Calculations on polar orthorhombic (Pca21) Hf0.5Zr0.5O2 (stress-free, one quasi-random Hf16Zr16O64 cell) with r2SCAN+rVV10 yield a mean net Bader charge of Hf of 2.73 e, a mean net Bader charge of Zr of 2.69 e and a mean net Bader charge of O of -1.36 e. Calculations on antipolar orthorhombic (Pbca) HfO2 (clamped to the polar phase's (001) plane at -1% biaxial strain, in its own lowest orientation) with r2SCAN+rVV10 yield a mean net Bader charge of Hf of 2.73 e and a mean net Bader charge of O of -1.36 e.